DFT results

r2SCAN+U shifted to the HSE06 gap predicts that PuFeSrO₆ in P3̄1c has an onset of direct absorption at 1 per μm of 2.79 eV, a calculated onset above band gap of 0.04 eV, an onset of direct absorption at 10 per μm of 2.82 eV, a direct absorption at 589 nm of 0.00 per μm and an efficiency of an ideal solar cell 0.5 μm thick by direct absorption of 7.2 %.
r2SCAN shifted to the HSE06 gap+SOC predicts that Pb2(CO3)F2 in Pbcn has an onset of direct absorption at 1 per μm of 4.74 eV, a calculated onset above band gap of 0.21 eV, an onset of direct absorption at 10 per μm of 5.05 eV, a direct absorption at 589 nm of 0.00 per μm and an efficiency of an ideal solar cell 0.5 μm thick by direct absorption of 0.0 %.
r2SCAN shifted to the HSE06 gap predicts that magnesium tungsten oxide in P2/c has an onset of direct absorption at 1 per μm of 4.72 eV, a calculated onset above band gap of 0.31 eV, an onset of direct absorption at 10 per μm of 4.77 eV, a direct absorption at 589 nm of 0.00 per μm and an efficiency of an ideal solar cell 0.5 μm thick by direct absorption of 0.0 %.
r2SCAN shifted to the HSE06 gap gives BaHg2ZnF8 in P2/m an onset of direct absorption at 1 per μm of 4.68 eV, a calculated onset above band gap of 1.04 eV, an onset of direct absorption at 10 per μm of 5.43 eV, a direct absorption at 589 nm of 0.00 per μm and an efficiency of an ideal solar cell 0.5 μm thick by direct absorption of 0.0 %.
r2SCAN shifted to the HSE06 gap gives TaTl₂CsO₄ in Imm2 an onset of direct absorption at 1 per μm of 4.01 eV, a calculated onset above band gap of 0.03 eV, an onset of direct absorption at 10 per μm of 4.53 eV, a direct absorption at 589 nm of 0.00 per μm and an efficiency of an ideal solar cell 0.5 μm thick by direct absorption of 0.0 %.
r2SCAN+rVV10 shifted to the HSE06 gap gives zinc bis(trifluoromethanesulfonyl)imide in P2₁/c an onset of direct absorption at 1 per μm of 7.68 eV, a calculated onset above band gap of 0.05 eV, an onset of direct absorption at 10 per μm of 8.07 eV, a direct absorption at 589 nm of 0.00 per μm and an efficiency of an ideal solar cell 0.5 μm thick by direct absorption of 0.0 %.
r2SCAN shifted to the HSE06 gap+SOC gives TlNaI₂ in R3̄m an onset of direct absorption at 1 per μm of 3.21 eV, a calculated onset above band gap of 0.23 eV, an onset of direct absorption at 10 per μm of 3.76 eV, a direct absorption at 589 nm of 0.00 per μm and an efficiency of an ideal solar cell 0.5 μm thick by direct absorption of 2.6 %.
r2SCAN+rVV10 shifted to the HSE06 gap predicts that C₁₆H₁₆ in P2₁/c has an onset of direct absorption at 1 per μm of 3.27 eV, a calculated onset above band gap of 0.01 eV, an onset of direct absorption at 10 per μm of 3.56 eV, a direct absorption at 589 nm of 0.00 per μm and an efficiency of an ideal solar cell 0.5 μm thick by direct absorption of 2.4 %.
r2SCAN+rVV10 shifted to the HSE06 gap gives ReS₂O₉Cl in P1̄ an onset of direct absorption at 1 per μm of 4.03 eV, a calculated onset above band gap of 0.01 eV, an onset of direct absorption at 10 per μm of 4.30 eV, a direct absorption at 589 nm of 0.00 per μm and an efficiency of an ideal solar cell 0.5 μm thick by direct absorption of 0.0 %.
r2SCAN shifted to the HSE06 gap predicts that Be₄SrLi₂O₆ in P4/ncc has an onset of direct absorption at 1 per μm of 7.46 eV, a calculated onset above band gap of 0.21 eV, an onset of direct absorption at 10 per μm of 7.87 eV, a direct absorption at 589 nm of 0.00 per μm and an efficiency of an ideal solar cell 0.5 μm thick by direct absorption of 0.0 %.
r2SCAN shifted to the HSE06 gap gives K2SrTh2Mo6O24 in P-1 an onset of direct absorption at 1 per μm of 4.42 eV, a calculated onset above band gap of 0.40 eV, an onset of direct absorption at 10 per μm of 4.75 eV, a direct absorption at 589 nm of 0.00 per μm and an efficiency of an ideal solar cell 0.5 μm thick by direct absorption of 0.0 %.
r2SCAN+rVV10 shifted to the HSE06 gap predicts that C₆H₁₃N₃O₂S in P1̄ has an onset of direct absorption at 1 per μm of 5.52 eV, a calculated onset above band gap of 0.06 eV, an onset of direct absorption at 10 per μm of 5.66 eV, a direct absorption at 589 nm of 0.00 per μm and an efficiency of an ideal solar cell 0.5 μm thick by direct absorption of 0.0 %.